First-principles data

At the WC level, SrZrRhAl intermetallic (F-43m) shows a directionally averaged hole effective mass (harmonic mean) of 0.256 m0. According to HSE06, Hf2Mo3Cr intermetallic (R-3m) has a density of states N(E) averaged over approximately EF ± 0.4 eV of 0.438 states/eV per atom. At the PET-OMat-S (machine-learned potential) level, Ba2Ni2In (R-3m) (at 2 GPa) (remark: without LO-TO splitting) shows a highest optical phonon frequency at Γ of 225 cm-1. At the PBEsol level, the beryllium zinc sulfide Be2Zn3S5 (R3m) shows a bulk elastic modulus of 84 GPa. According to r²SCAN, Lu2ZnIn intermetallic (P4/mmm) has a volume per atom of 22.6 Å^3/atom. At the r²SCAN level, MgIrZn (Imma) shows a λe-ph of 0.385 and an electron mean free path at 300 K of 7.122 nm. At the MS1 level, MnO (F-43m) shows a net spin moment of 2.50 μ_B/atom. According to PBEsol, ScNbSi (P4/nmm) has a density of states N(E) averaged over approximately EF ± 0.4 eV of 0.786 states/eV per atom. At the MACE-MPA-0 (machine-learned potential) level, Au5SiP (P4/mmm) shows a volume per atom of 18.2 Å^3/atom. According to rVV10, the aluminum telluride Al2Te5 (Cmc2_1) (biaxial ε∥ = -1%, (001) plane) (remark: without LO-TO splitting) has a highest optical phonon frequency at Γ of 361 cm-1. According to r²SCAN, the gold selenide Au2Se (P-3m1) has a ρ_calc of 13.03 g/cc, an avg. NN distance rNN of 2.713 Å, a lattice constant a of 3.800 Å, a lattice parameter c of 4.819 Å and an Au-site bond length averaged over the 6 nearest neighbours of 2.722 Å. According to DSH, Sr4SbPBr2 (I-4m2) has a calculated Eg of 2.33 eV. According to vdW-DF-cx, ZrV2GaN (Cmcm) (remark: doubtful: it includes the strain energy of another functional's geometry) has a ΔEf of -0.91 eV/atom. At the r²SCAN+rVV10 level, GeSb2Se4 (R-3m) (-1.5% uniaxial strain parallel to [0001]) shows a strain-induced change in total energy of 0.715 meV per atom and an axial stress under uniaxial loading (tensile positive) of -0.605 GPa. According to HSE06+BSE, the tin oxide SnO2 (P3_221) has a refractive index at λ = 589 nm from the Bethe–Salpeter equation of 2.174. Measurements on SnO2 (P42/mnm) find a refractive index of 1.997 (at 589 nm). According to PBEsol, SrPtCuZn (R3m) has a bulk resistivity at room temperature of 13.3 micro-ohm cm. At the HSE06 level, Mg4ZnCd3Hg4 (P-43m) shows a lowest optical-branch frequency at the BZ center (negative for an imaginary mode) of 20.47 cm-1. According to PBEsol, ErCoZn (Imma) has a density of states N(E) averaged over approximately EF ± 0.2 eV of 2.683 states/eV per atom, a near-EF spin polarization of -80.04 % and a maximum site-projected spin moment of 2.494 Bohr magnetons. According to r²SCAN, L21 InAg2Y has a bulk resistivity at room temperature of 21.2 micro-ohm cm. According to PET-OMAD-S (machine-learned potential), the strontium magnesium telluride SrMgTe2 (R-3m) has a bulk elastic modulus of 41 GPa. At the rigid-ion Morse (force field) level, the calcium zinc oxide Ca4ZnO5 (I4) shows a volume per atom of 12.8 Å^3/atom. At the HSE06+D3(BJ) level, La3HF2Cl6 (Cm) shows a volume per atom of 22.6 Å^3/atom. At the optPBE-vdW level, the lanthanum palladium aluminum germanide LaPdAl4Ge2 (R-3m) shows a ΔEf of -0.60 eV/atom. According to PBEsol, ordered Cd1.5Hg0.5MnTe3 (P3m1) (using the Cd3HgZn2Te6 cell parameters) has a net spin moment of 0.83 μ_B/atom.